First-principles data

Compound	Symmetry	Theory	Formation enthalpy [eV per atom]
C$_3$NZr$_4$	#221	PBEsol	-1.2